Calculated properties

amorphous In-Ga oxide (In:Ga = 1:1), Ga atom (bonded to 5 O; 3.12 Å from the defect) at interstitial H (charge -1; as a hydroxyl; nearest metals Ga at 2.5 Å, Ga at 2.5 Å, Ga at 2.5 Å, In at 2.5 Å and Ga at 3.1 Å)
functional: HSE06 on r2SCAN geometries
remark: such values missed their lab check; a learned potential made the glass; metals trap two of the electrons, and in HSE06 such forms are almost never as stable as charge +1; includes a lasting rearrangement of the glass
nuclear quadrupole coupling constant C_Q of ⁷¹Ga: -13.9 MHz

H2* → 2 H* on I-precovered Ru(0001) (5.9 I/nm²), surface cell area 1.02 nm²
functional: rev-vdW-DF2
TS bond distance of the cleaving H–H bond: 1.22 Å
abs(ν_imag) at the TS, rigid slab: 769 cm⁻¹
q_ads(TS), net Bader charge: -0.13 e
zero-point energy correction to the forward activation energy: -0.08 eV

perovskite SrTiO3, (110) film clamped to the lattice of CaRuO3, space group Imm2, pseudocubic axes a ≤ b, single domain at 0 K and fixed strain
functional: PBEsol
remark: the same calculation in r2SCAN+rVV10 missed its lab check; functionals disagree on whether it's polar; seems to include a switch that may be irreversible; the cell is polar, so this may be a frozen ferroelectric's response; r2SCAN+rVV10 missed a lab check of how strain shifts anatase's soft mode; omits the quantum motion that keeps real SrTiO3 non-polar
out-of-plane polarization change ΔP⊥ under a field of 1 MV/cm applied in the softer sense: 35.48 μC/cm²
out-of-plane energy storage density at 1 MV/cm (softer polarity): 4.85 J/cm³

4H-SiC(0001), with one H on each top Si atom, etch step (*C)3SiH + Br(g) → (*C)3Si• + HBr(g) (Br• taking H), 0.98 nm² cell
functional: HSE06-D3(BJ)//r2SCAN+rVV10 with a ωB97M-V cluster correction
remark: r2SCAN+rVV10 missed its lab check on barriers; no saddle was found; on the hexagonally stacked one of this polytype's two terraces; semilocal DFT tends to lower or remove radicals' barriers
E(TS) − E(adsorbed reactants): 0.57 eV

the aqueous cleavage of the Si-Si bond of SiHF2-SiH3 (a cluster model of silicon) by HF2⁻, 3 further explicit waters, etchant at 1 mol/L, associative path
functional: ωB97M-V/SMD//B3LYP-D4
remark: this method missed its lab check
electronic energy of the entrance-channel complex relative to the separated-reactant asymptote: -36.2 kJ/mol
electronic energy of transition state 1 (silicon–fluorine bond formation) referenced to the infinitely separated reactants: -39.2 kJ/mol
electronic energy of adduct IM1 with respect to the separated reactants: -71.5 kJ/mol
electronic energy of the second transition state relative to the separated reactants (Si-F forms and H transfer): -38.8 kJ/mol
Eel(INT2, adduct) − Eel(separated reactants): -50.8 kJ/mol
electronic energy of the third transition state relative to the separated reactants (Si-Si breaks): -14.5 kJ/mol

amorphous In-Ga-Zn oxide (In:Ga:Zn = 3:1:2), In atom (neighbours O at 2.04, 2.05, 2.10, 2.21 and 2.30 Å; nearest metal In at 3.06 Å; 2.0 Å from the defect) at an O vacancy (charge +2; the missing O was bonded to 4 In; nearest metals In at 2.0 Å, In at 2.3 Å, In at 2.4 Å, In at 2.4 Å and Ga at 3.3 Å)
functional: HSE06 on r2SCAN geometries
remark: such values missed their lab check, which had only other elements; a learned potential made the glass; includes a lasting rearrangement of the glass
nuclear quadrupole interaction constant C_Q(¹¹⁵In): -216 MHz
EFG asymmetry parameter η: 0.15

clean (100)-oriented TiN surface, reaction Ru(EtCp)2 → C14H17Ru* + H* (by C-H scission, on the surface's metal atoms; Ru(EtCp)2 = bis(ethylcyclopentadienyl)ruthenium) at a full inhibitor layer of butylphosphonic acid (bound by BuPO3H2 → PC4H10O3* + ½ H2; 5.6 per nm²), A = 1.78 nm², P = 10 Pa
functional: transition-state theory on rev-vdW-DF2//r2SCAN+rVV10
remark: not checked against measurements; a surface atom is drawn up, over an unknown barrier; from a constrained structure, not a true saddle; its electronic state is in doubt; with estimated vibrations
log10 of the rate constant from the adsorbed state in s⁻¹ at 250 °C: -82.3

a Ga vacancy near the interface of amorphous Al2O3 on amorphous InGa3Zn2O8, 2.2 Å into the amorphous InGa3Zn2O8 from interface 1
functional: HSE06
remark: one site in one model; a metastable level; the defect moves or rebonds away from this site; this method missed its lab check
trap energy ET − EV for the -2/-3 transition, with respect to the a-InGa3Zn2O8 valence band: 1.48 eV

hole-induced peroxide defect (self-trapped holes, net charge +2) in underdense amorphous InGaZnO4 (4.75 g/cm³), localized within a few Å of a VBM O site, initially with d(O–Zn) = 2.00, 2.07, 2.18 Å and d(O–In) = 2.20 Å
functional: DD-PBE0
remark: a learned potential made the glass; not checked against measurements, and a related check on crystals missed; a single hole may be bound too weakly; one site in one model
effective correlation energy U: -0.17 eV

wurtzite AlN with 8.33% In on the cation sublattice, (0001)-oriented film at -2% biaxial strain, single Al44In4N48 special quasirandom structure
functional: r²SCAN
remark: the same calculation in r2SCAN+rVV10 missed its lab check
k_t²: 3.2 %

bare W(110) surface versus an amorphous Si3N4 surface with 4.3 NH2 per nm² and 4.3 NH per nm², initial uptake of bis(cyclopentadienyl)dihydridomolybdenum after the inhibitor (dimethylamino)trimethylsilane (100 Pa; a layer with a one-molecule gap in each cell wherever it stays), under 10 Pa of precursor
functional: transition-state theory on rev-vdW-DF2//r2SCAN+rVV10 (no better than guessing on published processes)
remark: this method missed its lab check on sticking probabilities; first steps on ideal surfaces, not a film's selectivity; one patch of a glass that a learned potential made; the slab has a lower form; this approach missed its lab check on selectivity; uptake on W(110) may be too high
decadic logarithm of the uptake rate ratio r(W(110))/r(Si3N4) at 150 °C: 21.3
decadic logarithm of the uptake rate ratio r(W(110))/r(Si3N4) at 250 °C: 18.3
decadic logarithm of the uptake rate ratio r(W(110))/r(Si3N4) at 350 °C: 16.2

amorphous 2:1:3 indium-gallium-zinc oxide, Zn atom (bonded to 4 O; 3.83 Å from the defect) at interstitial H (charge -1; as H on metal; nearest metals Ga at 1.7 Å, Zn at 2.0 Å, Zn at 2.4 Å, Zn at 2.8 Å and Zn at 3.2 Å)
functional: HSE06 on r2SCAN geometries
remark: such values missed their lab check; a learned potential made the glass; usually not the lowest form at this charge
⁶⁷Zn quadrupole coupling constant (C_Q): 10.1 MHz